First-principles data

When a Mg3RhCu2In3(10-10) slab (space group P-62m) (6.6 Å film) is calculated with GGA-PBEsol, the specific surface energy is 0.95 J m⁻².

When the (100) surface of Pt7Ga2Sn (space group I4/mmm) (6.1 Å film) is calculated with HSE (remark: doubtful: it includes the strain energy of another functional's geometry), the specific surface energy is 1.64 J m⁻².

We ran HISS on a Cd4ZnO5(11-20) slab (space group R3m) (3.5 Å film) (remark: doubtful: it includes the strain energy of another functional's geometry) and found that its specific surface energy is 0.59 J m⁻².

We ran PET-OMat-S (machine-learned potential) on a TiCoSi(010) slab (space group P21/m) (5.5 Å film) and found that its specific surface energy is 2.49 J m⁻².

When the (110) surface of HfZrCSi (space group P4/mmm) (12.5 Å film) is calculated with HSE (remark: doubtful: it includes the strain energy of another functional's geometry), the specific surface energy is 0.97 J m⁻².

We ran WC on the (110) surface of La3NPBi (space group P21/m) (7.7 Å film) (remark: doubtful: it includes the strain energy of another functional's geometry) and found that its specific surface energy is 0.83 J m⁻².

We ran r²SCAN on a MgLa2Al(110) slab (space group Fm-3m) (8.1 Å film) and found that its specific surface energy is 0.89 J m⁻².

When the (11-20) surface of Mg2Pd4In3 (space group P-3m1) (6.8 Å film) is calculated with GGA-PBEsol, the specific surface energy is 0.99 J m⁻².

We ran GGA-PBEsol on the (010) surface of SrCaAuAl (space group Amm2) (4.4 Å film) and found that its specific surface energy is 0.62 J m⁻².

We ran PET-OMat-S (machine-learned potential) on a CaScNi2Al4(010) slab (space group Amm2) (4.0 Å film) and found that its specific surface energy is 1.34 J m⁻².

We ran r²SCAN on a CaMg5La2(100) slab (space group I4/mmm) (9.9 Å film) (remark: doubtful: the cells may differ in a second way, such as a distortion that only some of them made, so their differences needn't come from the stated change) and found that its specific surface energy is 0.74 J m⁻².

We ran mBEEF on a LaRhGa(100) slab (space group P4/nmm) (6.4 Å film) (remark: doubtful: it includes the strain energy of another functional's geometry) and found that its specific surface energy is 0.96 J m⁻².

We ran PET-OMat-S (machine-learned potential) on a Zr6B2CS3(100) slab (space group C2/m) (15.0 Å film) and found that its specific surface energy is 1.08 J m⁻².

When a Mg4Ag5Sn(110) slab (space group P4/mmm) (9.6 Å film) is calculated with GGA-PBEsol, the specific surface energy is 0.79 J m⁻².

We ran GGA-PBEsol on a TiTaZnC(11-20) slab (space group R3m) (6.1 Å film) and found that its specific surface energy is 2.53 J m⁻².

When a Ti2CuAl3(10-10) slab (space group P63/mmc) (4.4 Å film) is calculated with r²SCAN, the specific surface energy is 1.82 J m⁻².